First-principles data

gaseous N,N'-dimethyl-2,4-pentanediimine (enamine) (Hnacnac), C atom (bonded to H and 2 C), isolated molecule; r²SCAN ΔSCF on r²SCAN+rVV10 geometries; C 1s core-electron binding energy (CEBE) relative to vacuum after calibration to a single measured line: 288.93 eV; ΔBE(C 1s) vs. gas-phase CH₄ (reference C bonded to 4 H): -1.91 eV; initial-state part of BE(C 1s) − BE(1s of C bonded to 4 H in CH₄ gas): -0.35 eV; C 1s final-state shift (screening part only) vs. C bonded to 4 H in CH₄(g): -1.56 eV
clean (100) surface of TiN, C atom (in CH3O2S; bonded to 3 H and S) of reacted MeSO3H (split into CH3O2S (on Ti) and OH (on Ti)), surface concentration Γ = 0.86 nm⁻²; RPBE ΔSCF on r²SCAN+rVV10 geometries (remark: its lab check passed, but had no case like this; other products may be lower; the hole is probably overscreened in this small cell); EB(C 1s) (EF = 0, calibrated to one experimental line): 285.96 eV
bare GaAs(110), C atom (in C2H6In; bonded to 3 H and In; one of 2 alike) of reacted InMe3 (split into C2H6In (on As) and CH3 (on Ga)), coverage 0.74 per nm²; PBEsol ΔSCF on r²SCAN+rVV10 geometries (remark: its lab check passed, but had no case like this; other products may be lower); binding energy Eb of the carbon 1s level with respect to the vacuum level of the surface without adsorbates (calibrated to one measured line): 288.61 eV
gaseous bis(1-dimethylamino-2-methyl-2-propoxo)germanium (Ge(dmamp)2), C atom (bonded to 3 H and C; the higher in binding energy of 2 such; one of 2 alike), isolated gas-phase molecule; r²SCAN ΔSCF on r²SCAN+rVV10 geometries; C 1s core-electron binding energy (CEBE) relative to vacuum after calibration to a single measured line: 289.90 eV; ΔBE(C 1s) vs. gas-phase CH₄ (reference C bonded to 4 H): -0.94 eV; initial-state part of BE(C 1s) − BE(1s of C bonded to 4 H in CH₄ gas): 0.01 eV; C 1s final-state shift (screening part only) vs. C bonded to 4 H in CH₄(g): -0.95 eV
gaseous 1-dimethylamino-2-propanol (Hdmap), C atom (bonded to 3 H and N; one of 2 alike), isolated gas-phase molecule; PBEsol ΔSCF on r²SCAN+rVV10 geometries; C 1s core-electron binding energy (CEBE) relative to vacuum after calibration to a single measured line: 291.44 eV; ΔBE(C 1s) vs. gas-phase CH₄ (reference C bonded to 4 H): 0.60 eV
bare a-InGaZnO₄ surface, C atom (in C2H5; bonded to 3 H and C) of reacted InEt3 (split into C4H10In (on O) and C2H5 (on In)), surface concentration Γ = 0.86 nm⁻²; r²SCAN ΔSCF on r²SCAN+rVV10 geometries (remark: its lab check passed, but had no case like this; one small patch, and a learned potential made the glass; other products may be lower); binding energy Eb of the carbon 1s level with respect to the vacuum level of the surface without adsorbates (calibrated to one measured line): 290.84 eV
α-cristobalite SiO₂(101) slab with single (Q3) silanols at a coverage of 4.9 nm⁻², C atom (in a molecule with no bond to the surface; bonded to 2 C and S) of intact adsorbed PhSH, surface concentration Γ = 0.61 nm⁻²; HSE06 ΔSCF on r²SCAN+rVV10 geometries (remark: its lab check passed, but had no case like this); binding energy Eb of the carbon 1s level with respect to the vacuum level of the surface without adsorbates (calibrated to one measured line): 291.21 eV
clean (110) surface of RuAl, C atom (bonded to 3 F, and to Ru of the surface) of intact adsorbed CF3, surface concentration Γ = 1.00 nm⁻²; r²SCAN ΔSCF on r²SCAN+rVV10 geometries (remark: its lab check passed, but had no case like this; at best metastable, as a reacted form is lower); EB(C 1s) (EF = 0, calibrated to one experimental line): 289.26 eV